Simulation summary

Calculations on FeSb$_2$ (I4/mcm) (keeping the FeBi$_2$ lattice) with DFT-PBEsol yield a lowest zone-center optical phonon frequency (negative if imaginary) of 32.26 cm-1.
Calculations on BaPdSbO6 (P312, No. 149) with DFT-r2SCAN yield a lowest zone-center optical phonon frequency (negative if imaginary) of 89.79 cm-1.
Calculations on V$_2$AlC (R-3m) with PET-OMAD-S (machine-learned potential) yield a lowest zone-center optical phonon frequency (negative if imaginary) of 177.5 cm-1.
With DFT-PBEsol, we obtain for Mg2CdHgS2Se2 (Pmm2) (+1.5% biaxial strain in the (010) plane) a lowest zone-center optical phonon frequency (negative if imaginary) of 30.02 cm-1.
With BLYP+D3(BJ)+SOC, we obtain for AgCdIrH$_6$ (F-43m) (keeping the NaCdIrH$_6$ lattice) a lowest zone-center optical phonon frequency (negative if imaginary) of -377.6 cm-1.
With r2SCAN+rVV10, we obtain for TiV$_2$S$_4$Se$_2$ (P-3m1) a lowest zone-center optical phonon frequency (negative if imaginary) of 26.97 cm-1.
With MACE-MPA-0+D3(BJ) (machine-learned potential), we obtain for Cu$_3$AgCl$_4$ (I-42m) a lowest zone-center optical phonon frequency (negative if imaginary) of 19.15 cm-1.
Calculations on Hf$_2$Pt$_2$Se$_7$Te (P3m1) (external pressure of 8 GPa) with r2SCAN+rVV10 yield a lowest zone-center optical phonon frequency (negative if imaginary) of 32.02 cm-1.
Calculations on BeZnS$_2$ (P-4m2) with PET-OMat-S+D3(BJ) (machine-learned potential) yield a lowest zone-center optical phonon frequency (negative if imaginary) of 141.4 cm-1.
With DFT-r2SCAN, we obtain for Nb4Cu3 (P6/mmm) a lowest zone-center optical phonon frequency (negative if imaginary) of 107.2 cm-1.
Calculations on YAgSn (F-43m) with DFT-PBEsol yield a lowest zone-center optical phonon frequency (negative if imaginary) of 142.3 cm-1.
Calculations on PdNiAuIn (Pmmm) (-2% biaxial strain in the (001) plane) with HSE03 yield a lowest zone-center optical phonon frequency (negative if imaginary) of 89.42 cm-1.